Simulation summary

r²SCAN gives CsK$_{2}$FeH$_{6}$ (cesium potassium iron hydride) in I4/mmm a current spin polarization P (maximized over direction) of 0.0 %, a largest altermagnetic band splitting of 0.00 eV and a mean altermagnetic spin-splitting energy ⟨ΔE⟩ of 0.000 eV.
r²SCAN predicts that LiCoF4 in P21/c has a current spin polarization P (maximized over direction) of 0.0 %, a largest altermagnetic band splitting of 0.00 eV, a mean altermagnetic spin-splitting energy ⟨ΔE⟩ of 0.000 eV and an altermagnetic (AM) stabilisation energy ΔE = min(E$_{non}$-AM) − min(E$_{AM}$) of -0.5 meV per magnetic atom.
r2SCAN+U predicts that FeSbO$_{4}$ (ferric antimonate) in P2$_{1}$2$_{1}$2 has a current spin polarization P (maximized over direction) of 0.0 %, a largest altermagnetic band splitting of 0.00 eV, a mean altermagnetic spin-splitting energy ⟨ΔE⟩ of 0.000 eV and an altermagnetic (AM) stabilisation energy ΔE = min(E$_{non}$-AM) − min(E$_{AM}$) of -1.4 meV per magnetic atom.
r²SCAN predicts that NaMoF6 in Fm-3m has a current spin polarization P (maximized over direction) of 0.0 %, a largest altermagnetic band splitting of 0.00 eV and a mean altermagnetic spin-splitting energy ⟨ΔE⟩ of 0.000 eV.